Calculated properties

Crystal, System, Functional, Remark, Result
amorphous SiO2 between W(110) electrodes with 1.8 more O per nm², O atom (bonded to 1 Si at 1.64 Å and 2 W at 2.07 to 2.20 Å; 2.5 Å from the defect's centre; 1.6 Å into the amorphous SiO2 from the electrode's outer plane) at a W vacancy (in the electrode's outer plane) in a stack, DFT-r2SCAN, "one small model of the interface; the stack has a lower, rebuilt form", "Bader atomic charge Q_B(O) in the electronic ground state -1.49 e; electron accumulation on the atom upon its core ionization, counted over bands within approx. 1 eV of the Fermi level -0.04"
amorphous Ga-Zn-O with Ga:Zn = 5:1, "Ga atom (neighbours O at 1.84, 1.89 and 1.90 Å; H at 1.53 Å; nearest metal Zn at 2.83 Å; 1.53 Å from the defect) at an O vacancy holding one H (charge +1; as H on metal; the missing O was bonded to 3 Ga; nearest metals Ga at 1.7 Å, Ga at 2.7 Å, Ga at 2.8 Å, Ga at 3.1 Å and Ga at 3.4 Å)", DFT-r2SCAN, "not checked against measurements; a learned potential made the glass; without the cell's charged background, about 0.2 eV higher per unit of positive charge; with the core hole its sign may differ", initial-state contribution to the Ga 1s binding energy shift from the average over Ga atoms in the defect-free film -0.03 eV; initial-state Ga 1s core-level binding energy shift relative to the same atom in the defect-free structure -0.27 eV
baddeleyite (ZrO2), "Zr-site Ca adjacent to an O vacancy (Ca_Zr–V_O), charge -1, spin 1/2, on the O site with 3 Zr at a mean 2.09 Å, about C1 symmetry, nucleus: Ca with 6 O at 2.19 to 2.36 Å, part of the defect, 4.06 Å from the atom with the most spin", DD-PBE0 on HSE06 geometries, -, calcium-43 NQCC -4.80 MHz; Voronoi atomic spin population ρ 0.108 electrons
"monoclinic-phase HfO2 (-111), bare, then loaded with HF at 0.8 per square nanometre", "recoil ejection of F from the surface, 1.31 nm² slab at 0 K, F launched at 8.47 eV along the outward normal from 0.81 Å below the top atom, 2 bonds to substrate Hf, single run", r2SCAN molecular dynamics, the fragment may still share charge with the slab where its flight was stopped, strongest attractive force pulling the fluorine atom back towards the surface 2.93 eV/Å; outward normal displacement of F at peak force 0.81 angstrom; ejection angle from the surface normal as the F clears the surface 14 deg; surface-parallel component of the F kinetic energy at escape 0.12 eV; slab KE as F clears the surface 0.35 eV; maximum displacement magnitude among slab atoms when the F recoil has just cleared the surface 0.26 angstrom
Si4O5N2 on Si(001), "Si dangling bond (backed by three Si, a centre of the Pb family) with added SH near the interface, 0.9 Å into the Si from interface 1", DFT-HSE06, "one site in one model; the site was built around H, so may be tight; a lower structure may be missing; the passivant also bonds to other atoms; not checked against measurements", "SH binding energy (positive = bound) vs. the free radical, charge state +1 before and after -0.25 eV"
reaction H2O2* → 2 OH* on Ir(111) precovered with 1.9 hfac per nm², "1.61 nm² cell, hfac: hexafluoroacetylacetonate", r2SCAN+rVV10//rev-vdW-DF2, "the same calculation in rev-vdW-DF2 missed its lab check on clean surfaces' barriers; the layer rearranges into a higher form than its reference, and a lower one may exist; the saddle has no imaginary mode on a rigid slab; the saddle is mainly another motion than the bond's breaking; the top lies below the separated reactants or products", "E_a,rev (from separately adsorbed products) 2.49 eV"
α-cristobalite SiO2(101) with 4.9 single silanols per nm², "band of the O-H stretch of weakly hydrogen-bonded OH bonded to Si and Zn (one mode per cell) at the reacting site before the step Zn-O-H* + HfCl4 → Zn-O-HfCl3* + HCl (earlier: ZnMe2 binds at O-H and loses Me as CH4, then H2O replaces the grafted group's Me with OH, releasing CH4), 1.6 nm² cell", DFT-PBEsol, "not checked against measurements; rough, from few k-points", in-plane infrared intensity I_x + I_y per cell 590 km/mol
amorphous In-Zn oxide (In:Zn = 2:1), "In atom (bonded to 5 O at 2.03 to 2.64 Å), defect-free, quenched sample 6", r2SCAN with semicore states, "such values missed their lab check, which had only other elements; a learned potential made the glass", ¹¹⁵In nuclear quadrupole coupling constant (C_Q) -151 MHz